Simulation summary

GW (G0W0@r²SCAN) predicts that beta-calcium tetraborate has a calculated band gap of 10.66 eV.